Computed values

## excess Mg atom in non-crystalline SrTiO3, in charge state +2, mean value across supercells
r²SCAN results
remark: a learned potential made the glass
Bader charge of Mg (at the transition state of migration): 1.74 e
net spin moment (at the transition state of migration): 0.0 μB
distance from Mg to its nearest atom (at the transition state of migration): 1.90 Å
strain energy of the glass (at the transition state of migration): 3.83 eV

## excess Mg atom in non-crystalline Si4O5N2, in charge state 0, mean value across supercells
r²SCAN results
remark: a learned potential made the glass
Bader charge of Mg (at the start of migration): 1.75 e
net spin moment (at the start of migration): 0.0 μB
distance from Mg to its nearest atom (at the start of migration): 1.99 Å
strain energy of the glass (at the start of migration): 5.72 eV